Computed values

r²SCAN with a full core hole predicts that an O atom (neighbours Zn at 1.84 Å (which has 3 O), Ga at 1.85 Å (4 O), Zn at 1.89 Å (3 O); 2.8 Å from the defect) at an O vacancy (charge +2; the missing O was bonded to 1 In and 3 Zn; nearest metals In at 2.2 Å, Zn at 2.3 Å, Zn at 2.4 Å, Zn at 2.5 Å and Ga at 3.6 Å) in InGaZnO₄ (amorphous, low density, 5.24 g/cm³) (1 eV smearing, energy calibration from the experimental ZnO peak position) (remark: not checked against measurements; a learned potential made the glass; includes a lasting rearrangement of the glass) has an O K-edge absorption cross section at the 1st of 3 peaks of 1.09 Mb, a X-ray absorption cross-section σ at the 2nd of 3 O K-edge peaks of 0.62 Mb and an absolute height of the 3rd of 3 oxygen K-edge absorption peaks of 0.53 Mb.
r²SCAN with half a core hole gives an O atom (neighbours Ga at 1.85 Å (which has 4 O), Ga at 1.86 Å (4 O), In at 2.11 Å (5 O)) in amorphous oxide of In and Ga in the atomic ratio 1:2 (defect-free quenched configuration #8, spectral broadening 1 eV, measured ZnO peak used as the energy calibration standard) (remark: not checked against measurements; a learned potential made the glass) an O K-edge absorption cross section at the 1st of 4 peaks of 1.05 Mb, a X-ray absorption cross-section σ at the 2nd of 4 O K-edge peaks of 1.54 Mb, an absolute height of the 3rd of 4 oxygen K-edge absorption peaks of 0.59 Mb and an O K-edge absorption cross section at the 4th of 4 peaks of 0.46 Mb.
r²SCAN with half a core hole predicts that an O atom (neighbours Ga at 1.85 Å (which has 4 O), Ga at 1.87 Å (4 O), Ga at 1.91 Å (5 O); 2.41 Å from the defect) at an O vacancy (charge +2; the missing O was bonded to 1 In and 3 Ga; nearest metals Ga at 2.1 Å, Ga at 2.2 Å, Ga at 2.3 Å, In at 2.5 Å and Ga at 3.1 Å) in amorphous mixed oxide of indium, gallium and zinc in the atomic proportions 1:4:1 (1 eV smearing, energy calibration from the experimental ZnO peak position) (remark: not checked against measurements; a learned potential made the glass; includes a lasting rearrangement of the glass) has an O K-edge absorption cross section at the 1st of 2 peaks of 1.04 Mb and a X-ray absorption cross-section σ at the 2nd of 2 O K-edge peaks of 1.16 Mb.
r²SCAN with a full core hole gives an O atom (of a hydroxyl; neighbours Ga at 1.98 Å (which has 4 O), Zn at 2.05 Å (4 O), In at 2.23 Å (6 O); H at 1.023 Å; 1.02 Å from the defect) at interstitial H (charge +1; as a hydroxyl; nearest metals Zn at 2.4 Å, Ga at 2.5 Å, In at 2.6 Å, In at 2.8 Å and In at 2.9 Å) in amorphous mixed oxide of indium, gallium and zinc in the atomic proportions 4:1:1 (1 eV smearing, energy calibration from the experimental ZnO peak position) (remark: not checked against measurements; a learned potential made the glass) an O K-edge absorption cross section at the 1st of 3 peaks of 0.91 Mb, a X-ray absorption cross-section σ at the 2nd of 3 O K-edge peaks of 1.11 Mb and an absolute height of the 3rd of 3 oxygen K-edge absorption peaks of 1.32 Mb.
r²SCAN with half a core hole gives an O atom (neighbours In at 2.07 Å (which has 6 O), In at 2.08 Å (6 O), In at 2.09 Å (6 O)) in amorphous In-Ga-Zn oxide (In:Ga:Zn = 10:1:1) (defect-free, quenched sample 6, 1 eV broadening, energy scale calibrated to ZnO's measured peak) (remark: not checked against measurements; a learned potential made the glass) an O K-edge absorption cross section at the 1st of 3 peaks of 1.19 Mb, a X-ray absorption cross-section σ at the 2nd of 3 O K-edge peaks of 1.11 Mb and an absolute height of the 3rd of 3 oxygen K-edge absorption peaks of 0.34 Mb.
r²SCAN with a full core hole gives an O atom (neighbours Ga at 1.87 Å (which has 4 O), Zn at 1.92 Å (4 O), Zn at 1.97 Å (4 O), Zn at 2.06 Å (4 O)) in amorphous mixed oxide of indium, gallium and zinc in the atomic proportions 1:2:1 (defect-free quenched configuration #7, spectral broadening 1 eV, measured ZnO peak used as the energy calibration standard) (remark: not checked against measurements; a learned potential made the glass) an O K-edge peak absorption cross section (single peak) of 1.34 Mb.
r²SCAN with a full core hole gives an O atom (neighbours Ga at 1.85 Å (which has 4 O), Ga at 1.89 Å (5 O), Ga at 1.92 Å (5 O)) in Ga₂O₃ (amorphous) (defect-free quenched configuration #6, spectral broadening 1 eV, measured ZnO peak used as the energy calibration standard) (remark: not checked against measurements; a learned potential made the glass) an O K-edge absorption cross section at the 1st of 4 peaks of 1.02 Mb, a X-ray absorption cross-section σ at the 2nd of 4 O K-edge peaks of 0.79 Mb, an absolute height of the 3rd of 4 oxygen K-edge absorption peaks of 0.96 Mb and an O K-edge absorption cross section at the 4th of 4 peaks of 0.42 Mb.
r²SCAN with half a core hole gives an O atom (neighbours Ga at 1.98 Å (which has 5 O), Ga at 1.99 Å (5 O), In at 2.08 Å (4 O)) in amorphous oxide of In and Ga in the atomic ratio 1:5 (defect-free quenched configuration #7, spectral broadening 1 eV, measured ZnO peak used as the energy calibration standard) (remark: not checked against measurements; a learned potential made the glass) an O K-edge absorption cross section at the 1st of 4 peaks of 0.98 Mb, a X-ray absorption cross-section σ at the 2nd of 4 O K-edge peaks of 0.89 Mb, an absolute height of the 3rd of 4 oxygen K-edge absorption peaks of 1.11 Mb and an O K-edge absorption cross section at the 4th of 4 peaks of 0.42 Mb.
r²SCAN with half a core hole gives an O atom (neighbours Zn at 1.97 Å (which has 4 O), Zn at 1.97 Å (5 O), In at 2.16 Å (5 O), In at 2.21 Å (5 O); 3.61 Å from the defect) at an O vacancy (charge +2; the missing O was bonded to 2 In and 2 Zn; nearest metals Zn at 2.1 Å, Zn at 2.3 Å, In at 2.4 Å, In at 2.4 Å and Zn at 2.8 Å) in amorphous oxide of In and Zn in the atomic ratio 1:2 (1 eV smearing, energy calibration from the experimental ZnO peak position) (remark: not checked against measurements; a learned potential made the glass; includes a lasting rearrangement of the glass) an O K-edge absorption cross section at the 1st of 2 peaks of 1.13 Mb and a X-ray absorption cross-section σ at the 2nd of 2 O K-edge peaks of 1.00 Mb.
r²SCAN with half a core hole predicts that an O atom (neighbours Zn at 1.95 Å (which has 4 O), Zn at 2.14 Å (4 O), In at 2.16 Å (5 O), In at 2.25 Å (5 O); 2.63 Å from the defect) at an O vacancy (charge 0; the missing O was bonded to 1 In and 3 Zn; nearest metals In at 1.7 Å, Zn at 2.0 Å, Zn at 2.3 Å, Zn at 2.5 Å and Zn at 3.4 Å) in amorphous In-Ga-Zn oxide (In:Ga:Zn = 3:1:2) (1 eV broadening, energy scale calibrated to ZnO's measured peak) (remark: not checked against measurements; a learned potential made the glass; it may ionize in a larger cell) has an O K-edge absorption cross section at the 1st of 4 peaks of 1.04 Mb, a X-ray absorption cross-section σ at the 2nd of 4 O K-edge peaks of 0.90 Mb, an absolute height of the 3rd of 4 oxygen K-edge absorption peaks of 0.73 Mb and an O K-edge absorption cross section at the 4th of 4 peaks of 0.49 Mb.
LAK with a full core hole on r²SCAN geometries predicts that an O atom (neighbours Ga at 1.85 Å (which has 4 O), Ga at 1.85 Å (4 O), Zn at 2.21 Å (4 O), Zn at 2.36 Å (5 O)) in amorphous oxide of Ga and Zn in the atomic ratio 1:1 (defect-free quenched configuration #4, spectral broadening 1 eV, measured ZnO peak used as the energy calibration standard) (remark: not checked against measurements; a learned potential made the glass) has an O K-edge absorption cross section at the 1st of 6 peaks of 0.90 Mb, a X-ray absorption cross-section σ at the 2nd of 6 O K-edge peaks of 0.91 Mb, an absolute height of the 3rd of 6 oxygen K-edge absorption peaks of 0.88 Mb, an O K-edge absorption cross section at the 4th of 6 peaks of 0.87 Mb, an O K-edge absorption cross section at the 5th of 6 peaks of 0.61 Mb and an O K-edge absorption cross section at the 6th of 6 peaks of 0.40 Mb.
r²SCAN with half a core hole gives an O atom (neighbours Zn at 2.00 Å (which has 4 O), Zn at 2.02 Å (4 O), In at 2.21 Å (5 O), In at 2.34 Å (6 O)) in amorphous mixed oxide of indium, gallium and zinc in the atomic proportions 1:1:4 (defect-free quenched configuration #5, spectral broadening 1 eV, measured ZnO peak used as the energy calibration standard) (remark: not checked against measurements; a learned potential made the glass) an O K-edge absorption cross section at the 1st of 2 peaks of 1.16 Mb and a X-ray absorption cross-section σ at the 2nd of 2 O K-edge peaks of 0.96 Mb.
LAK with a full core hole on r²SCAN geometries gives an O atom (of a hydroxyl; neighbours Ga at 2.02 Å (which has 5 O), In at 2.17 Å (6 O), In at 2.21 Å (6 O); H at 0.994 Å; 0.99 Å from the defect) at interstitial H (charge +1; as a hydroxyl; nearest metals Ga at 2.4 Å, Ga at 2.6 Å, Ga at 2.6 Å, In at 2.6 Å and In at 2.9 Å) in amorphous mixed oxide of indium, gallium and zinc in the atomic proportions 3:2:1 (1 eV smearing, energy calibration from the experimental ZnO peak position) (remark: not checked against measurements; a learned potential made the glass) an O K-edge absorption cross section at the 1st of 4 peaks of 0.97 Mb, a X-ray absorption cross-section σ at the 2nd of 4 O K-edge peaks of 0.93 Mb, an absolute height of the 3rd of 4 oxygen K-edge absorption peaks of 0.95 Mb and an O K-edge absorption cross section at the 4th of 4 peaks of 0.76 Mb.
LAK with a full core hole on r²SCAN geometries gives an O atom (of a hydroxyl; neighbours Zn at 1.97 Å (which has 4 O), In at 2.14 Å (5 O), In at 2.55 Å (6 O); H at 0.974 Å; 0.97 Å from the defect) at interstitial H (charge +1; as a hydroxyl; nearest metals Zn at 2.3 Å, Ga at 2.6 Å, In at 2.6 Å, In at 2.7 Å and Ga at 2.9 Å) in amorphous In-Ga-Zn oxide (In:Ga:Zn = 2:3:1) (1 eV broadening, energy scale calibrated to ZnO's measured peak) (remark: not checked against measurements; a learned potential made the glass) an O K-edge absorption cross section at the 1st of 4 peaks of 1.09 Mb, a X-ray absorption cross-section σ at the 2nd of 4 O K-edge peaks of 1.15 Mb, an absolute height of the 3rd of 4 oxygen K-edge absorption peaks of 0.50 Mb and an O K-edge absorption cross section at the 4th of 4 peaks of 0.48 Mb.
r²SCAN with half a core hole predicts that an O atom (neighbours Ga at 1.84 Å (which has 4 O), Ga at 1.86 Å (4 O), In at 2.13 Å (5 O); 2.41 Å from the defect) at an O vacancy (charge +2; the missing O was bonded to 2 In and 1 Ga; nearest metals Ga at 2.1 Å, In at 2.2 Å, In at 2.3 Å, In at 3.1 Å and Zn at 3.4 Å) in amorphous mixed oxide of indium, gallium and zinc in the atomic proportions 3:1:1 (1 eV smearing, energy calibration from the experimental ZnO peak position) (remark: not checked against measurements; a learned potential made the glass) has an O K-edge peak absorption cross section (single peak) of 1.24 Mb.
r²SCAN with half a core hole gives an O atom (neighbours Ga at 1.81 Å (which has 4 O), In at 2.09 Å (5 O), In at 2.13 Å (6 O)) in amorphous oxide of In and Ga in the atomic ratio 3:1 (defect-free quenched configuration #5, spectral broadening 1 eV, measured ZnO peak used as the energy calibration standard) (remark: not checked against measurements; a learned potential made the glass) an O K-edge absorption cross section at the 1st of 2 peaks of 0.87 Mb and a X-ray absorption cross-section σ at the 2nd of 2 O K-edge peaks of 1.25 Mb.
r²SCAN with half a core hole predicts that an O atom (of a hydroxyl; neighbours Zn at 2.01 Å (which has 4 O), Zn at 2.01 Å (5 O), Zn at 2.04 Å (4 O); H at 0.971 Å; 0.97 Å from the defect) at interstitial H (charge +1; as a hydroxyl; nearest metals Zn at 2.2 Å, Zn at 2.3 Å, Zn at 2.5 Å, Zn at 2.7 Å and Zn at 2.7 Å) in amorphous oxide of In and Zn in the atomic ratio 1:3 (1 eV smearing, energy calibration from the experimental ZnO peak position) (remark: not checked against measurements; a learned potential made the glass) has an O K-edge absorption cross section at the 1st of 4 peaks of 0.96 Mb, a X-ray absorption cross-section σ at the 2nd of 4 O K-edge peaks of 1.11 Mb, an absolute height of the 3rd of 4 oxygen K-edge absorption peaks of 1.14 Mb and an O K-edge absorption cross section at the 4th of 4 peaks of 0.63 Mb.
r²SCAN with half a core hole predicts that the mean spectrum of 8 random O atoms in amorphous Ga-Zn oxide (Ga:Zn = 1:2) (defect-free, quenched sample 5, 1 eV broadening, energy scale calibrated to ZnO's measured peak) (remark: not checked against measurements; a learned potential made the glass) has an O K-edge peak absorption cross section (single peak) of 1.10 Mb.
r²SCAN with a full core hole predicts that an O atom (neighbours In at 2.14 Å (which has 5 O), In at 2.14 Å (6 O), In at 2.23 Å (6 O), In at 2.30 Å (6 O)) in amorphous oxide of In and Zn in the atomic ratio 5:1 (defect-free quenched configuration #6, spectral broadening 1 eV, measured ZnO peak used as the energy calibration standard) (remark: not checked against measurements; a learned potential made the glass) has an O K-edge absorption cross section at the 1st of 2 peaks of 1.18 Mb and a X-ray absorption cross-section σ at the 2nd of 2 O K-edge peaks of 0.77 Mb.
r²SCAN with a full core hole predicts that an O atom (neighbours Zn at 1.88 Å (which has 4 O), Zn at 1.92 Å (4 O), In at 2.09 Å (5 O)) in amorphous oxide of In and Zn in the atomic ratio 1:5 (defect-free quenched configuration #1, spectral broadening 1 eV, measured ZnO peak used as the energy calibration standard) (remark: not checked against measurements; a learned potential made the glass) has an O K-edge absorption cross section at the 1st of 5 peaks of 0.85 Mb, a X-ray absorption cross-section σ at the 2nd of 5 O K-edge peaks of 0.71 Mb, an absolute height of the 3rd of 5 oxygen K-edge absorption peaks of 0.58 Mb, an O K-edge absorption cross section at the 4th of 5 peaks of 0.42 Mb and an O K-edge absorption cross section at the 5th of 5 peaks of 0.45 Mb.
r²SCAN with a full core hole predicts that an O atom (neighbours Zn at 1.97 Å (which has 4 O), In at 2.05 Å (6 O), In at 2.15 Å (5 O), Zn at 2.30 Å (5 O)) in amorphous oxide of In and Zn in the atomic ratio 2:1 (defect-free quenched configuration #1, spectral broadening 1 eV, measured ZnO peak used as the energy calibration standard) (remark: not checked against measurements; a learned potential made the glass) has an O K-edge absorption cross section at the 1st of 3 peaks of 0.91 Mb, a X-ray absorption cross-section σ at the 2nd of 3 O K-edge peaks of 0.77 Mb and an absolute height of the 3rd of 3 oxygen K-edge absorption peaks of 0.83 Mb.
r²SCAN with a full core hole gives an O atom (neighbours Ga at 1.85 Å (which has 4 O), Ga at 1.95 Å (4 O), In at 2.19 Å (6 O), Zn at 2.29 Å (4 O)) in amorphous In-Ga-Zn oxide (In:Ga:Zn = 2:1:1) (defect-free, quenched sample 8, 1 eV broadening, energy scale calibrated to ZnO's measured peak) (remark: not checked against measurements; a learned potential made the glass) an O K-edge absorption cross section at the 1st of 2 peaks of 1.39 Mb and a X-ray absorption cross-section σ at the 2nd of 2 O K-edge peaks of 0.80 Mb.
r²SCAN with half a core hole gives the mean spectrum of 8 random O atoms in amorphous mixed oxide of indium, gallium and zinc in the atomic proportions 5:1:6 (defect-free quenched configuration #5, spectral broadening 1 eV, measured ZnO peak used as the energy calibration standard) (remark: not checked against measurements; a learned potential made the glass) an O K-edge absorption cross section at the 1st of 2 peaks of 0.86 Mb and a X-ray absorption cross-section σ at the 2nd of 2 O K-edge peaks of 0.94 Mb.
r²SCAN with a full core hole gives an O atom (neighbours Zn at 1.97 Å (which has 4 O), Zn at 1.97 Å (4 O), In at 2.20 Å (6 O), In at 2.37 Å (6 O)) in amorphous In-Ga-Zn oxide (In:Ga:Zn = 1:3:6) (defect-free, quenched sample 6, 1 eV broadening, energy scale calibrated to ZnO's measured peak) (remark: not checked against measurements; a learned potential made the glass) an O K-edge absorption cross section at the 1st of 2 peaks of 1.31 Mb and a X-ray absorption cross-section σ at the 2nd of 2 O K-edge peaks of 0.79 Mb.